MgRu2Ir3 [P-62m] by r2SCAN, intrinsic part, bands filled at 300 K => r2SCAN spin Hall conductivity with spin polarization parallel to the spin current 32 ħ/e S/cm, spin Hall conductivity (r2SCAN) 369 ħ/e S/cm
BiHf [P4/nmm] by r2SCAN, intrinsic part, bands filled at 300 K => r2SCAN spin Hall conductivity with spin polarization parallel to the spin current 4 ħ/e S/cm, spin Hall conductivity (r2SCAN) -207 ħ/e S/cm